Crystal	Symmetry	System	Theory	Remark	Result
β-Ga2O3	C2/m, monoclinic	Li replacing Ga neighboring Fe replacing Ga, charge-state-specific ground-state geometry	DD-r²SCAN	the supercell may bias an open shell's anisotropy; not checked against measurements	biaxial strain coefficient of the formation energy ((001) plane, tensile strain positive) in charge state -1, Fermi energy at the valence-band maximum 0 meV/%; slope of defect formation energy vs. tensile strain, uniaxial stress along [100], charge -1, Fermi level at the valence band edge -13 meV/%
α-Al2O3	-	Al vacancy neighboring Zn replacing Al, charge-state-specific ground-state geometry	HSE06	the pair may not be bound; the supercell may bias an open shell's anisotropy; not checked against measurements	biaxial strain coefficient of the formation energy ((001) plane, tensile strain positive) in charge state -3, Fermi energy at the valence-band maximum -478 meV/%; lowest slope of formation energy vs. tensile strain among defect orientations, uniaxial stress along [100], charge -3, Fermi level at the valence band maximum -180 meV/%; max ∂E_form/∂ε for [100] uniaxial stress, tension positive, maximum taken over orientations, charge state q = -3, ε_F = VBM -148 meV/%
monoclinic HfO2	P21/c, monoclinic	Cu interstitial defect neighboring Zr replacing Hf, charge-state-specific ground-state geometry	r2SCAN	the supercell may bias an open shell's anisotropy; not checked against measurements	biaxial strain coefficient of the formation energy ((001) plane, tensile strain positive) in charge state +2, Fermi energy at the valence-band maximum -128 meV/%; slope of defect formation energy vs. tensile strain, uniaxial stress along [100], charge +2, Fermi level at the valence band edge -36 meV/%